Computed values

PBEsol predicts that c-BN has a theoretical band gap of 4.28 eV. When it is measured, the band gap is 6.35 eV (cubic (c-BN)).